Simulation summary

Calculations on CsCaTbCl6 in P312, No. 149 with r²SCAN+rVV10 yield a formation energy of -2.7 eV atom⁻¹.

Calculations on Mg2NiRuSb2 in Ibam, No. 72 with r²SCAN yield a free-carrier plasma energy without interband screening of 2.84 eV, a lowest of the three principal unscreened plasma energies of 2.54 eV, an energy of the lowest plasmon mode of 17.00 eV, an opaque-surface solar absorptance α_sol of 56 %, a T_vis of a 10 nm film of 44 % and a hyperbolic window width of 0.00 eV.

With r²SCAN, we obtain for Sr2CuSn3 in Fmmm, No. 69 a perceptual lightness L* of 76, a CIELAB a* of -2, a CIELAB yellow-blue coordinate b* of 4 and a colour coordinate C* (CIELAB) of 4.

Calculations on Pd2HfSb in P63/mmc with r²SCAN yield an average Pd Bader charge of -0.89 e, an average Hf Bader charge of 1.80 e and an average Sb Bader charge of -0.01 e.